Computed values

Compound, Case, Functional, "R(Si-Ge) in the transition-state geometry, new bond [angstrom]", "R(H-Si) in the transition-state geometry, new bond [angstrom]", d(Si–H) at the TS (bond cleaved) [angstrom], "νi(TS), lower bound [cm^-1]"
clean (001) surface of silicon with 2×1 periodicity, "reaction SiH2Cl2(g) → SiHCl2* + H* (dissociative adsorption; SiHCl2 goes to the Ge atom and H to the Si atom) at neighbouring atoms of two dimers in one row (bare Si and bare Ge), A = 2.36 nm² per surface cell", r2SCAN+rVV10, 2.78, 1.79, 1.65, 95